crystal, symmetry, case, method, remark, result
GaP, -, "Cr atom occupying a Ga lattice site, net charge: -1, number of unpaired electrons: 4", PBEsol (partly with r2SCAN force constants) + T-matrix, "not checked against measurements; the defect's scattering is probably a little low; a charged defect's resonance can depend on the cell's size; leaves out scattering by the defect's spin or reorientation; rough, as its electronic state depends on the k-points; sensitive to a small gap between the defect's levels", "lowest resonant phonon-scattering frequency, sharp or broad, from the scattering phase shifts 0.97 THz"
"Si0.5Ge0.5(100) passivated with OH on the Si end and H on the Ge end of every dimer, switching sides from one dimer to the next in the row", -, "reacted Si2H6 (split into SiH3 (on Si) and H4OSi (with OH from the slab, with no bond to the surface)), coverage = 0.82/nm2", r2SCAN on r2SCAN+rVV10 geometries, one random arrangement of the alloy; other products may be lower, vacuum-level shift upon adsorption (vs. the adsorbate-free surface) 0.05 eV
gaseous MeOH, -, name: methanol, G0W0@ωB97X-D3(BJ)//ωB97X-D3(BJ), not checked against measurements, "EB of occupied level 6 (numbered from the HOMO, degenerate levels grouped) 22.9 eV; EB of occupied level 7 (numbered from the HOMO, degenerate levels grouped) 32.1 eV"
Ge(100)-(2×1) slab with one OH at the same end of every dimer in a row and one H at the opposite end, -, "Zr atom (in Cl3Zr; bonded to 3 Cl, and to 2 O of the surface) of the adsorbed product of the step O-H* + ZrCl4 → O-ZrCl3* + HCl, coverage = 0.78/nm2", r2SCAN ΔSCF on r2SCAN+rVV10 geometries, not checked against measurements; the product may have lower forms; less sure for a transition metal in a compound, "Zr 3d5/2 binding-energy shift excluding final-state relaxation, relative to Zr coordinated to 4 Cl in gaseous ZrCl4 -1.24 eV"
monoclinic (P21/c) Hf0.5Zr0.5O2 with S on 1.56% of the anion sites, -, "stress-free, one quasi-random Hf16Zr16O63S cell", r2SCAN+rVV10, not checked against measurements, shortest pseudocubic lattice parameter 5.115 Å; intermediate pseudo-cubic cell parameter 5.242 Å; longest pseudocubic lattice parameter 5.243 Å
gas-phase protolysis MoCp2Cl2 + CH3OH → Mo(CH3O)Cp2Cl + HCl, -, -, PW6B95-D3(BJ)//ωB97X-D3(BJ), the same calculation in ωB97M-V missed its lab check on transition metals' reaction enthalpies, enthalpy change from reactants to products at 298 K 66.8 kJ/mol
θ-Al2O3, #12, "N atom occupying an O lattice site, O site surrounded by 3 Al atoms averaging 1.79 Å away, m_tot(q = 0) = 1 μB, m_tot(q = -1) = 0 μB, q = -1 not in its ground-state configuration", HISS, such values missed their lab check, "photoluminescence linewidth at 0 K for recombination of a conduction-band electron with the defect in charge state 0 0.78 eV; PL FWHM (0 K, hole capture, initial charge -1) 0.77 eV"
gaseous BMe2(CH2SiMe3), -, name: dimethyl(trimethylsilylmethyl)borane, B2GP-PLYP-D3(BJ)//ωB97X-D3(BJ), -, vertical IP 9.85 eV; adiabatic ionization energy 8.95 eV
BAs, #216, "APB on (112), cell with two inequivalent boundaries, repeated every 30 Å", HSE06 on r2SCAN geometries, not checked against measurements, calculated BGN 0.598 eV; valence-band offset relative to the perfect crystal (positive when the edge is higher) 0.152 eV; conduction band minimum relative to that of the pristine bulk -0.446 eV; calculated bandgap of the fault-free crystal 1.827 eV
"MeOH adsorbed on GaN(10-10), with one F on each top Ga and one H on each top N", -, "molecular adsorption, coverage 1.01 nm⁻²", RPBE-D3//r2SCAN+rVV10, not checked against measurements, Ead (negative values indicate attraction to the surface) -0.72 eV
amorphous In-Ga-Zn oxide (In:Ga:Zn = 1:3:6), -, "Ga atom (bonded to 4 O; 3.54 Å from the defect) at an O vacancy with one H 2.5 Å away (charge -1; as H on metal; the missing O was bonded to 1 Ga and 2 Zn; the metals nearest to the vacant site are Zn at 1.3 Å, Ga at 1.7 Å, Ga at 2.8 Å, Zn at 2.9 Å and Zn at 3.4 Å)", HSE06 on r2SCAN geometries, "such values missed their lab check; a learned potential made the glass; metals trap two of the electrons, and in HSE06 such forms are almost never as stable as charge +1", quadrupole interaction constant C_Q of the ⁷¹Ga nucleus 13.0 MHz
a Si dangling bond (backed by three N) with added Cl near the interface of Si3N4 on the polar faces of Al0.25Ga0.75N, -, "5.1 Å into the amorphous Si3N4 from interface 2, the N face, (000-1), of Al0.25Ga0.75N against Si3N4", HSE06, one site in one model; shallow levels aren't counted; a lower structure may be missing, stable charge state q for EF anywhere in the Al0.25Ga0.75N band gap 0.00 e
"rearranged form of amorphous HfO2 with F, then modified (O replaced by 2 F: 2.5 per nm²)", -, "recoil ejection of HfF4 from the surface, kick along the outward normal to the group HfF4 as a whole with ligands that it shared with its neighbours, which has 1 Hf-F, 1 Hf-O and 3 F-Hf bonds to the surface and whose Hf lies 1.86 Å below the highest atom, 1.19 nm² cell at 0 K", r2SCAN molecular dynamics, "not checked against measurements; may be off, as the trajectory didn't conserve energy well; a learned potential made the glass", "outward translational energy of desorbed HfF4 (estimated, 9.157 eV recoil) 0.52 eV"
glassy Ga2O3, -, "Ga atom (bonded to 4 O; 3.34 Å from the defect) at an O vacancy holding one H (charge +1; as H on metal; the missing O was bonded to 3 Ga; nearest metals Ga at 1.7 Å, Ga at 2.1 Å, Ga at 2.3 Å, Ga at 3.3 Å and Ga at 3.3 Å)", LAK on r2SCAN geometries, "such values missed their lab check; a learned potential made the glass; the sign means little, as η is near 1", quadrupole interaction constant C_Q of the ⁷¹Ga nucleus 18.0 MHz
isolated Sb atom adsorbed at the B-type ledge of Ru(0001) (triangular microfacet geometry), -, -, transition-state theory on RPBE with PBEsol's prefactor, the same calculation in r2SCAN+rVV10 missed its lab check on barriers, hopping rate per path for step descent at 25 °C 81 s⁻¹; hopping rate per path for step descent at 100 °C 9500 s⁻¹; hopping rate per path for step descent at 250 °C 2.2e+06 s⁻¹; hopping rate per path for step descent at 400 °C 4.4e+07 s⁻¹
uncovered AlN(10-10), -, "band of the rock of CH3 bonded to N (the 2nd highest in wavenumber of 4 such; one mode per cell) at the reacting site after the step SiMe3(NMe2) → SiMe3* + NMe2*, A_cell = 0.9 nm²", r2SCAN+rVV10, not checked against measurements; the product may have lower forms, IR band intensity per simulation cell (electric field along the surface normal) 0.9 km/mol